With r2SCAN+rVV10, we obtain for a C atom (bonded to 3 H and C; one of 4 alike) of intact adsorbed SiH2(NEt2)2 on Ru(0001) surface with a monolayer of hydrogen adsorbed at fcc hollow sites (surface coverage 0.63 nm⁻²) (remark: at best metastable, as a reacted form is lower) an internuclear distance of the carbon-hydrogen bond of 1.09 Å, a carbon–carbon bond length of 1.52 Å and a z coordinate relative to the highest non-hydrogen atom of the slab without adsorbate of 3.7 Å.
With transition-state theory with Eckart tunneling on r2SCAN-D4//ωB97X-D3(BJ), we obtain for the gas-phase addition Mo((CH3)3CN)2Cl2 + HI → Mo((CH3)3CNH)((CH3)3CN)Cl2I (remark: not checked against measurements; may be far slower at low pressure) a log10 of the high-pressure-limit rate constant (cm³ molecule⁻¹ s⁻¹) at 100 °C of -13.0, a log10 of the high-pressure-limit rate constant (cm³ molecule⁻¹ s⁻¹) at 200 °C of -13.1, a log10 of the high-pressure-limit rate constant (cm³ molecule⁻¹ s⁻¹) at 300 °C of -13.2 and a log10 of the high-pressure-limit rate constant (cm³ molecule⁻¹ s⁻¹) at 400 °C of -13.2.